Simulation summary

Q: What does r2SCAN with HSE06 band edges give for a film of Pd on In2AsP(001) (remark: this method failed a lab check: a barrier's change between two contacts on one III–V crystal; this method failed a lab check: a barrier's change between two nitrides or other such compounds on Si or Ge)?
A: The electron barrier is -0.113 eV and the hole barrier is 0.864 eV.

Task: estimate the r2SCAN+rVV10 with HSE06 band edges result for Fd-3m Si(110) on P213 OsSi(110).
Answer: valence offset (film less substrate) -0.560 eV and conduction offset (film less substrate) -0.239 eV

Task: estimate the r2SCAN+rVV10 with HSE06 band edges result for F-43m ZnTe(110) on R-3m RbTmO2(0001), fit 2 (remark: 4f levels left out).
Answer: valence offset (film less substrate) -1.29 eV and conduction offset (film less substrate) -4.37 eV

Task: estimate the r2SCAN+rVV10 result for the YMg(100) (Pm-3m)/LaGa2(10-12) (P6/mmm) interface.
Answer: work of separation 2.34 J/m², shortest distance across 2.81 Å and contact potential -1.09 eV

Q: What does r2SCAN+rVV10 give for the Mo(110) (Im-3m)/YTaO4(010) (P2/c) interface?
A: The shortest distance across is 2.10 Å and the interface dipole is 1.12 eV.

Task: estimate the r²SCAN result for ScTi3V4W4B8C4 (Pmm2).
Answer: density 8.69 g/cm³, energy above competing phases 37 meV/atom and states at Fermi level 0.30 per eV per atom

Task: estimate the r²SCAN result for a film of Cu on Si(001).
Answer: interface energy 0.947 J/m²

Q: What does r²SCAN give for Cd2In3Sn3O12 (I212121)?
A: The energy of formation is -1.68 eV/atom.

Q: What does r²SCAN give for MgIn2SnN4(010) (Pmn21)?
A: The surface energy is 1.50 J/m2.

Task: estimate the r2SCAN+rVV10 with HSE06 band edges result for BeS(100) (F-43m) covered by Pt2Ge(10-10) (P-62m) (remark: this method failed a lab check: a barrier's change between two metals on one substrate).
Answer: electron barrier 2.62 eV and hole barrier 1.46 eV

Q: What does r²SCAN give for an amorphous SiO2–HfO2 dielectric stack incorporating an interlayer of lithium oxide (remark: a learned potential made the glass)?
A: The threshold shift is -0.852 V, the added thickness is 0.933 Å and the energy per cation from its crystalline oxide is -0.666 eV.

Task: estimate the HSE06+SOC result for the interface of Ge with MgS0.5Se0.5 on GaAs(110) (remark: this method failed a lab check: barrier for electrons).
Answer: electron barrier from the first layer into the second 0.450 eV

Task: estimate the r2SCAN+rVV10 result for Fm-3m Al(111) on P6/mmm YGa2(11-20), fit 2.
Answer: work of separation 1.97 J/m², shortest distance across 2.64 Å and contact potential -0.290 eV

Task: estimate the r2SCAN+rVV10 result for the TaSb2(20-1) (C2/m)/AlN(11-20) (P63mc) interface (remark: this method failed a lab check: work of separation).
Answer: work of separation 1.01 J/m²

Q: What does r2SCAN+rVV10 with HSE06 band edges give for WSSe/Mo0.5W0.5S2 bilayer?
A: The electron barrier from the lower sheet into the upper is 0.646 eV.

Q: What does r2SCAN+rVV10 with HSE06 band edges give for TiO2(101) (I41/amd) on a PtS(112) (P42/mmc) substrate?
A: The valence offset (film less substrate) is -3.12 eV and the conduction offset (film less substrate) is -1.09 eV.